DFT results

Crystal & Space group & Method & Result \\
\hline
YNi$_{2}$Al & Pmma, orthorhombic & r2SCAN & interband ε$_{2}$ at 3 eV 11; interband ε$_{2}$ at 5 eV 7.2 \\
La$_{4}$NiPd$_{3}$ & Pmm2, orthorhombic & r2SCAN & interband ε$_{2}$ at 3 eV 12; interband ε$_{2}$ at 5 eV 7.3 \\
Hf3Zr2Bi2 & C2/m & r2SCAN & interband ε$_{2}$ at 0.5 eV 60; interband ε$_{2}$ at 0.75 eV 38; interband ε$_{2}$ at 1 eV 27; interband ε$_{2}$ at 1.25 eV 27; interband ε$_{2}$ at 1.5 eV 24; interband ε$_{2}$ at 2 eV 19 \\
MgPd$_{6}$Zn$_{5}$ & Cmmm, orthorhombic & r2SCAN & interband ε$_{2}$ at 3 eV 8.7; interband ε$_{2}$ at 5 eV 6.6 \\
rock-salt terbium arsenide & - & r2SCAN & interband ε$_{2}$ at 0.5 eV 1.3; interband ε$_{2}$ at 0.75 eV 2.2; interband ε$_{2}$ at 1 eV 9.6; interband ε$_{2}$ at 1.25 eV 11; interband ε$_{2}$ at 1.5 eV 13; interband ε$_{2}$ at 2 eV 10 \\
TiNbVSn & F-43m & r2SCAN & interband ε$_{2}$ at 3 eV 29; interband ε$_{2}$ at 5 eV 11 \\
LaScPd$_{2}$Zn$_{2}$ & P$\bar{3}$m1, trigonal & r2SCAN & interband ε$_{2}$ at 0.5 eV 77; interband ε$_{2}$ at 0.75 eV 61; interband ε$_{2}$ at 1 eV 38; interband ε$_{2}$ at 1.25 eV 26; interband ε$_{2}$ at 1.5 eV 18; interband ε$_{2}$ at 2 eV 9.9 \\
LaFe$_{2}$Al$_{3}$ & P6/mmm, hexagonal & r2SCAN & interband ε$_{2}$ at 0.5 eV 23; interband ε$_{2}$ at 0.75 eV 26; interband ε$_{2}$ at 1 eV 27; interband ε$_{2}$ at 1.25 eV 25; interband ε$_{2}$ at 1.5 eV 18; interband ε$_{2}$ at 2 eV 20 \\
HfPd2 & Cmcm & r2SCAN & interband ε$_{2}$ at 3 eV 14; interband ε$_{2}$ at 5 eV 14 \\
Zr3Rh2PdZn2Al & Amm2 & r2SCAN & interband ε$_{2}$ at 0.5 eV 106; interband ε$_{2}$ at 0.75 eV 43; interband ε$_{2}$ at 1 eV 35; interband ε$_{2}$ at 1.25 eV 22; interband ε$_{2}$ at 1.5 eV 23; interband ε$_{2}$ at 2 eV 25 \\
Y$_{4}$GeAsTe$_{2}$ & P2/m, monoclinic & r2SCAN+rVV10 & interband ε$_{2}$ at 3 eV 8.2; interband ε$_{2}$ at 5 eV 10 \\
NiPd2Pt & P4/mmm & r2SCAN & interband ε$_{2}$ at 3 eV 11; interband ε$_{2}$ at 5 eV 4.7 \\
Ti$_{2}$CO & I4$_{1}$/amd, tetragonal & r2SCAN & interband ε$_{2}$ at 3 eV 4.0; interband ε$_{2}$ at 5 eV 9.7 \\
La$_{6}$YIn$_{2}$ & C2/m, monoclinic & r2SCAN & interband ε$_{2}$ at 0.5 eV 90; interband ε$_{2}$ at 0.75 eV 66; interband ε$_{2}$ at 1 eV 51; interband ε$_{2}$ at 1.25 eV 44; interband ε$_{2}$ at 1.5 eV 36; interband ε$_{2}$ at 2 eV 24 \\
Mg$_{3}$Pd & Pnma, orthorhombic & r2SCAN & interband ε$_{2}$ at 0.5 eV 112; interband ε$_{2}$ at 0.75 eV 58; interband ε$_{2}$ at 1 eV 44; interband ε$_{2}$ at 1.25 eV 28; interband ε$_{2}$ at 1.5 eV 19; interband ε$_{2}$ at 2 eV 9.3 \\
orthorhombic GaPd₂Dy & Pnma, no. 62 & r2SCAN & interband ε$_{2}$ at 3 eV 12; interband ε$_{2}$ at 5 eV 5.6 \\
Pt3GaB & R32 & r2SCAN & interband ε$_{2}$ at 0.5 eV 102; interband ε$_{2}$ at 0.75 eV 73; interband ε$_{2}$ at 1 eV 42; interband ε$_{2}$ at 1.25 eV 36; interband ε$_{2}$ at 1.5 eV 30; interband ε$_{2}$ at 2 eV 23 \\
Sr2Pd4AuAs3 & P-4m2 & r2SCAN & interband ε$_{2}$ at 3 eV 7.2; interband ε$_{2}$ at 5 eV 6.2 \\
BaMg$_{2}$PtSi & I4mm, tetragonal & r2SCAN & interband ε$_{2}$ at 0.5 eV 13; interband ε$_{2}$ at 0.75 eV 16; interband ε$_{2}$ at 1 eV 16; interband ε$_{2}$ at 1.25 eV 17; interband ε$_{2}$ at 1.5 eV 23; interband ε$_{2}$ at 2 eV 19 \\
CaNiAlSi$_{2}$ & I$\bar{4}$m2, tetragonal & r2SCAN & interband ε$_{2}$ at 3 eV 16; interband ε$_{2}$ at 5 eV 10 \\
Pt$_{6}$Ga$_{2}$B & Fm$\bar{3}$m, cubic & r2SCAN & interband ε$_{2}$ at 0.5 eV 7.7; interband ε$_{2}$ at 0.75 eV 4.7; interband ε$_{2}$ at 1 eV 9.9; interband ε$_{2}$ at 1.25 eV 22; interband ε$_{2}$ at 1.5 eV 29; interband ε$_{2}$ at 2 eV 45 \\
Sr2Pd4PtSb3 & P-4m2 & r2SCAN & interband ε$_{2}$ at 0.5 eV 58; interband ε$_{2}$ at 0.75 eV 32; interband ε$_{2}$ at 1 eV 17; interband ε$_{2}$ at 1.25 eV 15; interband ε$_{2}$ at 1.5 eV 16; interband ε$_{2}$ at 2 eV 14 \\
Zr5Rh6In & Immm & r2SCAN & interband ε$_{2}$ at 3 eV 15; interband ε$_{2}$ at 5 eV 14 \\
BaRh$_{2}$GaAs & I4mm, tetragonal & r2SCAN & interband ε$_{2}$ at 0.5 eV 18; interband ε$_{2}$ at 0.75 eV 21; interband ε$_{2}$ at 1 eV 21; interband ε$_{2}$ at 1.25 eV 18; interband ε$_{2}$ at 1.5 eV 25; interband ε$_{2}$ at 2 eV 15 \\
ZrTi$_{2}$Co & P4/mmm, tetragonal & r2SCAN & interband ε$_{2}$ at 0.5 eV 80; interband ε$_{2}$ at 0.75 eV 56; interband ε$_{2}$ at 1 eV 37; interband ε$_{2}$ at 1.25 eV 33; interband ε$_{2}$ at 1.5 eV 29; interband ε$_{2}$ at 2 eV 23 \\
TiTe2 & R-3m & r2SCAN+rVV10 & interband ε$_{2}$ at 0.5 eV 6.4; interband ε$_{2}$ at 0.75 eV 22; interband ε$_{2}$ at 1 eV 36; interband ε$_{2}$ at 1.25 eV 13; interband ε$_{2}$ at 1.5 eV 7.5; interband ε$_{2}$ at 2 eV 4.9 \\
La$_{2}$Pt$_{6}$Sn & C2/m, monoclinic & r2SCAN & interband ε$_{2}$ at 3 eV 13; interband ε$_{2}$ at 5 eV 8.8 \\
Y5AsSe4 & Immm & r2SCAN & interband ε$_{2}$ at 0.5 eV 5.4; interband ε$_{2}$ at 0.75 eV 1.7; interband ε$_{2}$ at 1 eV 1.1; interband ε$_{2}$ at 1.25 eV 1.1; interband ε$_{2}$ at 1.5 eV 1.2; interband ε$_{2}$ at 2 eV 1.2 \\
Ca$_{2}$NiIn$_{8}$ & P4/mmm, tetragonal & r2SCAN & interband ε$_{2}$ at 0.5 eV 89; interband ε$_{2}$ at 0.75 eV 91; interband ε$_{2}$ at 1 eV 61; interband ε$_{2}$ at 1.25 eV 42; interband ε$_{2}$ at 1.5 eV 40; interband ε$_{2}$ at 2 eV 21 \\
CoPdZn$_{2}$ & P4/mmm, tetragonal & r2SCAN & interband ε$_{2}$ at 0.5 eV 39; interband ε$_{2}$ at 0.75 eV 28; interband ε$_{2}$ at 1 eV 28; interband ε$_{2}$ at 1.25 eV 18; interband ε$_{2}$ at 1.5 eV 15; interband ε$_{2}$ at 2 eV 13 \\
Tl$_{4}$TeSe$_{2}$ & Cmcm, orthorhombic & r2SCAN+rVV10 & interband ε$_{2}$ at 3 eV 9.8; interband ε$_{2}$ at 5 eV 8.0 \\
Y$_{6}$C$_{2}$AsS$_{3}$ & C2/m, monoclinic & r2SCAN & interband ε$_{2}$ at 3 eV 5.2; interband ε$_{2}$ at 5 eV 7.3 \\